Calculated properties

Within r²SCAN+rVV10, CoSiTe4 in P2_1 is found to have a density ρ of 6.26 g cm⁻³, an energy relative to competing phases of 64 meV atom⁻¹, a crystal binding energy relative to isolated atoms of 3.41 eV/atom and a N(EF) of 0.13 per eV per atom.

Within r²SCAN+rVV10, CdAl3Sb5 in P1 is found to have a density ρ of 5.49 g cm⁻³, an energy relative to competing phases of 162 meV atom⁻¹, a crystal binding energy relative to isolated atoms of 2.96 eV/atom and a N(EF) of 0.11 per eV per atom.

Within DFT (r2SCAN), NaCaSb in P-62m is found to have a density ρ of 3.54 g cm⁻³, an energy relative to competing phases of -27 meV atom⁻¹ and a crystal binding energy relative to isolated atoms of 2.86 eV/atom.

Within DFT (r2SCAN), La3B2 in P21/m is found to have a density ρ of 5.90 g cm⁻³, a crystal binding energy relative to isolated atoms of 5.10 eV/atom and a N(EF) of 0.56 per eV per atom.

Within r²SCAN+U, CaNiScO4 in P2_1/c is found to have a density ρ of 4.52 g cm⁻³ and an energy relative to competing phases of 47 meV atom⁻¹.

Cr5B2 in P4/mbm was studied in DFT (r2SCAN), where its density ρ equals 6.25 g cm⁻³, its energy relative to competing phases equals 298 meV atom⁻¹, its crystal binding energy relative to isolated atoms equals 4.20 eV/atom and its N(EF) equals 0.61 per eV per atom.

Within DFT (r2SCAN), SrGa2Sn3 in P6_522 is found to have a density ρ of 5.54 g cm⁻³, an energy relative to competing phases of 14 meV atom⁻¹ and a crystal binding energy relative to isolated atoms of 3.21 eV/atom.

Within vdW-DF3-opt2, CaMoO3 in Pbcm is found to have a density ρ of 5.19 g cm⁻³, an energy relative to competing phases of 57 meV atom⁻¹ and a N(EF) of 0.52 per eV per atom. Experiment gives CaMoO3 (perovskite type, Pnma) a density of 5.171 g/cm³ (X-ray cell volume).

HfTi2O6 in Fddd was studied in DFT (r2SCAN), where its density ρ equals 5.57 g cm⁻³, its energy relative to competing phases equals 36 meV atom⁻¹ and its crystal binding energy relative to isolated atoms equals 7.09 eV/atom.

Within r²SCAN+rVV10, LaSc3O6 in P2_1/c (nonmagnetic calculation) is found to have a density ρ of 4.81 g cm⁻³ and a crystal binding energy relative to isolated atoms of 7.26 eV/atom.

Ba2Pd in P-3m1 was studied in optB86b-vdW, where its density ρ equals 4.83 g cm⁻³ and its N(EF) equals 0.408 per eV per atom.

CrCoNiCuH4 in Cm was studied in DFT (r2SCAN), where its density ρ equals 7.10 g cm⁻³, its energy relative to competing phases equals 94 meV atom⁻¹, its crystal binding energy relative to isolated atoms equals 3.18 eV/atom and its N(EF) equals 0.22 per eV per atom.